Simulation summary

ScB in Pmmm by DFT-r2SCAN -> net moment 0.00 μB/atom